Simulation summary

Within HSE06 on r²SCAN geometries, an O atom (bonded to 3 In; 2.06 Å from the defect) at interstitial H (charge -1; as a hydroxyl; nearest metals Ga at 2.3 Å, Ga at 2.6 Å, Zn at 2.6 Å, Ga at 2.7 Å and In at 2.9 Å) in a-In–Ga–Zn–O with cation ratio In:Ga:Zn = 3:2:1 (remark: such values missed their lab check; a learned potential made the glass; it may ionize in a larger cell; metals trap two of the electrons, and in HSE06 such forms are almost never as stable as charge +1) is found to have a quadrupole coupling C_Q of ¹⁷O of 4.68 MHz.
Within HSE06 on r²SCAN geometries, an O atom (bonded to 4 Zn; 2.58 Å from the defect) at an O vacancy holding two H (charge +2; as one H on metal and a hydroxyl; the missing O was bonded to 4 Zn; nearest metals Zn at 1.9 Å, Zn at 2.0 Å, Zn at 2.2 Å, Zn at 2.4 Å and Zn at 2.7 Å) in amorphous indium-zinc oxide (1:5 In:Zn) (remark: such values missed their lab check; a learned potential made the glass) is found to have a quadrupole coupling C_Q of ¹⁷O of -3.00 MHz.
An O atom (bonded to 1 In and 2 Ga; 2.58 Å from the defect) at interstitial H (charge +1; as a hydroxyl; nearest metals Zn at 2.6 Å, In at 2.6 Å, Ga at 2.6 Å, In at 2.7 Å and Zn at 2.8 Å) in am-InGaZnO$_4$ was studied in DFT (r2SCAN) (remark: such values missed their lab check; a learned potential made the glass; includes a lasting rearrangement of the glass), where its quadrupole coupling C_Q of ¹⁷O equals 5.20 MHz and its field-gradient asymmetry η equals 0.26.
An O atom (bonded to 3 In; to 3 In and 1 Zn without the defect; 2.77 Å from the defect) at two interstitial H from a split H2 (charge 0; as one H on metal and a hydroxyl; the metals nearest to either H are In at 1.8 Å, In at 2.6 Å, In at 2.6 Å, In at 2.6 Å and In at 2.7 Å) in a-In–Ga–Zn–O with cation ratio In:Ga:Zn = 4:1:1 was studied in HSE06 on r²SCAN geometries (remark: such values missed their lab check; a learned potential made the glass), where its quadrupole coupling C_Q of ¹⁷O equals 5.26 MHz.